HSE03 gives Ni4RhTa in F-43m, No. 216 a DOS near EF (about ±0.4 eV) of 0.680 states/eV per atom.